Simulation summary

crystal & symmetry & case & theory & remark & result \\
\hline
tetragonal Li$_2$CN$_2$(1 0 0) surface & I4/mmm, No. 139 & d$_{slab}$ = 7.3 Å & r²SCAN & - & average nearest-neighbor distance 1.535 angstrom; separation of the film's two opposite outermost atomic planes 5.381 angstrom; minimum nearest-neighbour distance 1.231 angstrom \\
tetragonal Ca$_5$LaAg$_4$Ga$_2$ & I4mm, No. 107 & two widely spaced dopants & LDA & doubtful: it includes the strain energy of another functional's geometry & energy of the pair relative to the two isolated defects -0.172 eV \\
Cd2Zn2SSe3 & Amm2 & neutral Zn vacancy (next to 4 Se), 32-atom cell, from the pure elements & LDA & doubtful: it includes the strain energy of another functional's geometry & E$_f$ 3.27 eV \\
rhombohedral Ir$_3$Co$_2$(10-11) surface & R-3m, No. 166 & d$_{slab}$ = 4.6 Å & r²SCAN & - & WF 5.03 eV \\
monoclinic La$_2$I$_5$(0 0 1) surface & P2$_1$/m, No. 11 & d$_{slab}$ = 14.7 Å & optB88-vdW & - & density of states N(E) averaged over approximately E$_F$ ± 0.2 eV 0.615 states/eV per atom \\
rhombohedral Ti$_2$ZrMoC$_4$ & R3m, No. 160 & Sc$_{Zr}$ center, 1 out of 4 & AM05 & - & density of states N(E) averaged over approximately E$_F$ ± 0.4 eV 0.277 states/eV per atom \\
tetragonal Pb$_4$CdS$_5$(1 1 0) surface & I4, No. 79 & d$_{slab}$ = 6.5 Å & HSE06 & - & average nearest-neighbor distance 2.613 angstrom; separation of the film's two opposite outermost atomic planes 4.743 angstrom; minimum nearest-neighbour distance 2.469 angstrom \\
orthorhombic HgZnSSe(1 1 0) surface & P222$_1$, No. 17 & d$_{slab}$ = 16.3 Å & HSE06 & - & surface energy 0.23 J m-2 \\